At the MEAM (force field) level, a (110) slab of tetragonal CuPt$_{4}$ (I4/m) (12.9 Å thick film) shows a surface energy per unit area of 2.44 J/m^2.
At the TM level, arsenic replacing selenium (site 1 of 2) in orthorhombic BPSe$_{4}$ (P222) (1 out of 32) shows a total magnetic moment per cell of 1 μ_B and a maximum local spin moment of 0.132 μ_B.